DFT results

According to harmonic transition-state theory on RPBE//rev-vdW-DF2, the reaction Ru(cymene)(chd)* → Ru(cyclo[C(CH(CH3)2)CHCHC(CH2)CHCH])(chd)* + H* on Ru(0001) precovered with 5.0 O per nm² (1.59 nm² cell, chd: 1,3-cyclohexadiene, cymene: p-cymene) (remark: any barrier to entering the layer is left out; may be too fast, as any rise to the separated fragments isn't counted) has a log10(reaction probability per collision from the gas) at 300 °C, site blocking by the layer ignored of -21.6.

At the harmonic transition-state theory on RPBE//rev-vdW-DF2 level, HCHO* → HCO* + H* on Mo(110) already carrying 3.6 × 10¹⁴ PF3/cm² (1.12 nm² cell) (remark: any barrier to entering the layer is left out) shows a log10(reaction probability per collision from the gas) at 300 °C, site blocking by the layer ignored of 0.0.

According to harmonic transition-state theory on rev-vdW-DF2, the reaction Ir(C2H4)2(Cp)* → Ir(cyclo[CCHCHCHCH])(C2H4)2* + H* on Ir(111) precovered with 5.6 CO per nm² (1.61 nm² cell) (remark: this method missed its lab check on clean surfaces' barriers; any barrier to entering the layer is left out; may be too fast, as any rise to the separated fragments isn't counted) has a log10(reaction probability per collision from the gas) at 300 °C, site blocking by the layer ignored of -0.1.